| compound | symmetry | system | method | remark | Fermi contact term of the ¹⁸¹Ta hyperfine coupling [MHz] |
|---|---|---|---|---|---|
| ordered Hf0.5Zr0.5O2 | Pc, monoclinic | Mg–Ta complex (Mg_{Hf}–Ta_{Hf}), polar orthorhombic phase, Hf and Zr in alternate (001) planes, charge 0, spin 1/2, about C1 symmetry, nucleus: Ta with 7 O at 1.87 to 2.26 Å, part of the defect, 3.76 Å from the atom with the most spin | PBEsol on HSE06 geometries | transition-metal guests' couplings missed their lab check; the PAW potential made test molecules' isotropic parts too large; the isotropic part lacks core polarization | -6.11 |
| monoclinic hafnium dioxide | - | Ca–Ta complex (Ca_{Hf}–Ta_{Hf}), charge -2, spin 1/2, about C1 symmetry, nucleus: Ta with 7 O at 1.96 to 2.26 Å, part of the defect and with the most spin | HSE06 | transition-metal guests' couplings missed their lab check; much of the isotropic part may be the PAW potential's error; the PAW potential made test molecules' isotropic parts too large; the orbital term is left out, and may be large; the isotropic part lacks core polarization; in a test radical the isotropic part was over 25% off the all-electron value | -456 |
| baddeleyite (zirconium oxide) | - | C–Ta complex (C_{O}–Ta_{Zr}), charge 0, spin 1/2, on the O site with 4 Zr at a mean 2.21 Å, about C1 symmetry, nucleus: Ta with 6 O at 1.95 to 2.28 Å and 1 C at 2.04 Å, part of the defect, 2.04 Å from the atom with the most spin | DD-PBE0 on HSE06 geometries | transition-metal guests' couplings missed their lab check; this charge is never the stable one; the PAW potential made test molecules' isotropic parts too large; the isotropic part lacks core polarization | -63.4 |